| crystal | functional | remark | n-type SBH [eV] | p-type SBH [eV] | measured |
|---|---|---|---|---|---|
| Mg contact on BeTe(001) | r2SCAN with HSE06 band edges | this method failed a lab check: a barrier's change between two contacts on one III–V crystal; this method failed a lab check: a barrier's change between two nitrides or other such compounds on Si or Ge | 1.91 | 0.503 | - |
| 1L PdSe2/TaS2 interface | r2SCAN+rVV10 with HSE06 band edges | this method failed a lab check: a barrier's change between two contacts, against spectra | 1.78 | 0.462 | - |
| Sb contact on Cd2SeTe(001) | r2SCAN with HSE06 band edges | this method failed a lab check: a barrier's change between two contacts on one III–V crystal; this method failed a lab check: a barrier's change between two nitrides or other such compounds on Si or Ge | 0.408 | 0.688 | - |
| Ti5Ge3 contact on ZnS(110) | r2SCAN with HSE06 band edges | this method failed a lab check: a barrier's change between two contacts on one III–V crystal; this method failed a lab check: a barrier's change between two nitrides or other such compounds on Si or Ge | 1.31 | 2.04 | - |
| Ag on GaP(110) | r2SCAN with HSE06 band edges | this method failed a lab check: a barrier's change between two contacts on one III–V crystal; this method failed a lab check: a barrier's change between two nitrides or other such compounds on Si or Ge | 1.40 | 0.834 | Ag on GaP: Schottky barrier for electrons = 1.2 eV (300 K) |
| P-3m1 PdTe2(0001) on P212121 ZnO2H2(001) | r2SCAN+rVV10 with HSE06 band edges | this method failed a lab check: a barrier's change between two metals on one substrate | 2.02 | 2.90 | - |
| K(110) (Im-3m) deposited on NaF(100) (Fm-3m), fit 2 | r2SCAN+rVV10 with HSE06 band edges | this method failed a lab check: a barrier's change between two metals on one substrate | 1.59 | 7.25 | - |
| 1L GaSe/TiS2 interface | r2SCAN+rVV10 with HSE06 band edges | this method failed a lab check: a barrier's change between two contacts, against spectra | 2.39 | 0.601 | - |
| ZrN(100) (Fm-3m) deposited on BaS(100) (Fm-3m), fit 2 | r2SCAN+rVV10 with HSE06 band edges | this method failed a lab check: a barrier's change between two metals on one substrate | 0.107 | 2.96 | - |
| Ti2O(10-10) (P-3m1) deposited on BaSnO3(100) (Pm-3m) | r2SCAN+rVV10 with HSE06 band edges | this method failed a lab check: a barrier's change between two metals on one substrate | -0.329 | 2.91 | - |
| IrO2(100) (P4_2/mnm) deposited on MgGeN2(010) (Pna2_1) | r2SCAN+rVV10 with HSE06 band edges | this method failed a lab check: a barrier's change between two metals on one substrate | 2.43 | 1.74 | - |
| Fm-3m NiSi2(111) on F-43m BAs(110) | r2SCAN+rVV10 with HSE06 band edges | this method failed a lab check: a barrier's change between two metals on one substrate | 1.42 | 0.338 | - |